Simulation summary

At the SG4 level, HgSnSTe (space group I-4m2) shows a volume of 25.2 Å3/atom. According to PBEsol, Sc4As2PSe (space group P4/mmm) has a volume of 19.3 Å3/atom. At the PBEsol level, Rb4KH5 (space group R-3m) shows a volume of 25.2 Å3/atom. At the PBEsol level, NbCoGe (space group Pnma) (uniaxial strain ∥ [001]: +0.75%) shows a volume of 13.8 Å3/atom. According to PBEsol, HfWN₂ (space group P-6) (biaxially strained by +1.6% in the (10-10) plane) has a volume of 11.6 Å3/atom. At the PBEsol level, Zr4CrN5 (space group R-3m) shows a volume of 11.1 Å3/atom. According to r2SCAN+D3(BJ), Sr₉Cd₄Bi₉ (space group Pbam) (biaxially strained by -1% in the (010) plane) has a volume of 33.9 Å3/atom. At the MS1 level, NbRuCu₄ (space group F-43m) shows a volume of 12.4 Å3/atom. According to PET-OMat-S (machine-learned potential), Al₂Mo₂AgCu₃ (space group P4mm) has a volume of 14.2 Å3/atom. According to r2SCAN+D3(BJ), TiPt2S6 (space group R-3) (at 1.5 GPa) has a volume of 18.5 Å3/atom. At the optB86b-vdW level, MnRh₂In (space group P4/mmm) (biaxially strained by -2% in the (001) plane) shows a volume of 14.9 Å3/atom. At the r²SCAN level, MgZn3Se3Te (space group Amm2) shows a volume of 25.0 Å3/atom.